{"formula": "polar o-phase (Pca21) ZrO2 (100) film with 6 layers of metal ions and vacuum on both sides", "case": "polar axis c, 1×2 cell, bare, doped with 1 Y for Zr and 1 interstitial H per 51 Å² cell, dopants in the middle layers", "xc": "one-shot HSE06 on r2SCAN+rVV10 orbitals and geometries", "remark": "not checked against measurements; the doped film is only metastable", "solution energy (taking up bixbyite Y2O3 and H2O and giving off monoclinic ZrO2) [eV per Y]": 0.384}